Simulation summary

Sc3Te2Se2 [C2/m], (110) surface, 11.1 Å film; DFT (r2SCAN); surface energy 0.64 J/m2
Ti2V2C3 [C2/m, monoclinic], (010) slab, 4.5 Å thick; DFT-PBEsol; surface energy 3.59 J/m2
Sr2AlGeP [P21/m, monoclinic], (010) slab, 8.5 Å thick; r2SCAN+SOC (remark: doubtful: it includes the strain energy of another functional's geometry); surface energy 0.70 J/m2
Ta4NbW [P4/mmm, tetragonal], (110) slab, 9.2 Å thick; DFT (r2SCAN); surface energy 2.60 J/m2
Ti4N3 [I4/mmm, tetragonal], (100) slab, 6.3 Å thick; hybrid DFT (HSE06) (remark: doubtful: it includes the strain energy of another functional's geometry); surface energy 1.60 J/m2
ordered InP0.25As0.75 [R-3m, rhombohedral], (11-20) slab, 9.9 Å thick; hybrid DFT (HSE06) (remark: doubtful: it includes the strain energy of another functional's geometry); surface energy 0.53 J/m2
Bi3PS3 [P21/m, monoclinic], (010) slab, 10.2 Å thick; DFT (LDA) (remark: doubtful: it includes the strain energy of another functional's geometry); surface energy 0.70 J/m2
PdAgSn4 [P4/mmm, tetragonal], (101) slab, 7.6 Å thick; rev-vdW-DF2 (remark: doubtful: it includes the strain energy of another functional's geometry); surface energy 0.53 J/m2
MnFe4Ni5 [P4/m, tetragonal], (110) slab, 11.7 Å thick; PET-OMat-S (machine-learned potential); surface energy 2.53 J/m2
La4CoTe2 [I4/mmm], (100) surface, 9.7 Å film; DFT (r2SCAN); surface energy 0.58 J/m2
ordered Cd0.25Zn0.75S [R3m, rhombohedral], (11-20) slab, 9.6 Å thick; DFT (LDA) (remark: doubtful: it includes the strain energy of another functional's geometry); surface energy 0.52 J/m2
Zr3SnN [Cmcm], (100) surface, 3.4 Å film; PET-OMAD-S (machine-learned potential); surface energy 1.83 J/m2